Q: What does RPBE on r²SCAN geometries give for Re migration by the interstitial mechanism in Mo3Si [Pm-3n] (remark: not checked against measurements)?
A: The activation energy for migration in three dimensions is 1.56 eV, the highest saddle-point energy along the Re diffusion path relative to bulk Re is 8.28 eV, the true interstitial energy above the ground-state configuration on a host lattice site is 0.47 eV and the activation energy for migration as a true interstitial, with no stop on a host atom's site is 1.09 eV.